Computed values

monoclinic HfPt2Se3Te3 [Cm, no. 8], 2D sheet, 2-layer-thick film / rVV10 / ionization energy 4.79 eV